First-principles data

Formula; Symmetry; System; Theory; Remark; Result
ordered Ba0.5Sr0.5O; #166; vacancy on the barium sublattice (VBa), under the most favorable growth conditions for the defect; r2SCAN with HSE06 band edges; -; "E_form at the VBM (q = 0) 2.81 eV; E_form at the VBM (q = -1) 3.21 eV; E_form at the VBM (q = -2) 4.19 eV"
beta-YF3; -; vacancy on the fluorine sublattice (VF), Wyckoff position 8d at (0.17, 0.56, 0.88), chemical potential limit that minimizes the defect formation energy; r2SCAN with HSE06 band edges; further charges may be stable; "E_form at the VBM (q = +1) -6.46 eV; E_form at the VBM (q = 0) 0.83 eV; E_form at the VBM (q = -1) 9.11 eV"
Ba5SnTe6; #12; lanthanum replacing barium (LaBa), 2a (0, 0, 0), allowed μi giving the lowest defect ΔHf; r2SCAN+rVV10 with HSE06 band edges; -; "E_form at the VBM (q = +2) -1.34 eV; E_form at the VBM (q = +1) -1.34 eV; E_form at the VBM (q = 0) 0.95 eV"
C4H2Cl2N4O2; #15; vacancy on the nitrogen sublattice (VN), Wyckoff position 8f (0.15, 0.16, 0.02), chemical potentials set by the host's decomposition products; r2SCAN+rVV10 with HSE06 band edges; further charges may be stable; "E_form at the VBM (q = +1) -0.53 eV; E_form at the VBM (q = -1) 4.46 eV"